Calculated properties

* a-SiO₂ functionalized with OH at 4.1 groups/nm², C atom (in a molecule with no bond to the surface; bonded to 3 H and C; one of 2 alike) of intact adsorbed acetone, surface concentration Γ = 0.69 nm⁻²: PBEsol ΔSCF on r²SCAN+rVV10 geometries (remark: not checked against measurements; one small patch, and a learned potential made the glass; the surface is metastable, as it has a lower form; at best metastable, as a reacted form is lower) core-level C 1s binding-energy shift (relative to C bonded to 3 H and C in gaseous acetone) -0.14 eV
* Si(100)-(2×1), with one F on each dimer atom, C atom (in CO; bonded to O, and to 2 Si of the surface) of reacted CO (inserted into a surface Si-Si bond), coverage 0.85 per nm²: HSE06 ΔSCF on r²SCAN+rVV10 geometries (remark: not checked against measurements; other products may be lower; less sure, as electrons probably drifted into a level that the hole pulls down) chemical shift ΔEb of the carbon 1s binding energy relative to carbon bonded to oxygen in CO vapour -4.57 eV
* a-Si₃N₄ with 4.3 NH₂ sites and 4.3 NH sites per nm² of surface, C atom (in CO2; bonded to 2 O, and to N of the surface) of reacted CO2 (turned into CH2NO2 (with NH2 from the slab, on Si)), surface concentration Γ = 0.86 nm⁻²: HSE06 ΔSCF on r²SCAN+rVV10 geometries (remark: not checked against measurements; one small patch, and a learned potential made the glass; the surface is metastable, as it has a lower form; other products may be lower; less sure, as electrons probably drifted into a level that the hole pulls down) ΔEB(C 1s) relative to C bound to 2 O in CO₂(g) -3.50 eV
* 0.5 ML O(3-fold hollow)/Mo(110)-(2×1), C atom (bonded to 3 H and C; 2.9 Å above the adsorbate-free surface's top heavy atom) of intact adsorbed AlEt3, surface concentration Γ = 0.89 nm⁻²: RPBE ΔSCF on r²SCAN+rVV10 geometries (remark: not checked against measurements; at best metastable, as a reacted form is lower) core-level C 1s binding-energy shift (relative to C bonded to 3 H and C in gaseous AlEt3, after adding the adsorbate-free surface's work function) -1.09 eV